First-principles data

Within learned potential, on a structure that it relaxed and DFT didn't, the (10-14) surface of TaNbC2 (R-3m) is found to have a MLIP adsorption energy of O (MLIP-relaxed structure, no DFT relaxation) of -0.01 eV, a ML-potential ΔE_ads(OH) on the ML-relaxed, not DFT-relaxed, structure of -0.69 eV and a MLIP-predicted ΔE_O* − ΔE_OH* on a structure relaxed with the MLIP only of 0.68 eV.
The (013) surface of Co2Si (Pnma) (slab: large) was studied in learned potential, on a structure that it relaxed and DFT didn't, where its MLIP adsorption energy of O (MLIP-relaxed structure, no DFT relaxation) equals -0.50 eV.
A (001)-oriented surface of tetragonal La3V2N6 (I4/mmm, #139) (slab: large) was studied in learned potential, on a structure that it relaxed and DFT didn't, where its MLIP adsorption energy of O (MLIP-relaxed structure, no DFT relaxation) equals 0.218 eV.
Within learned potential, on a structure that it relaxed and DFT didn't, a (0001)-oriented surface of hexagonal Mo2Fe3Si (P63/mmc, #194) (slab: large) is found to have a MLIP adsorption energy of O (MLIP-relaxed structure, no DFT relaxation) of -1.023 eV.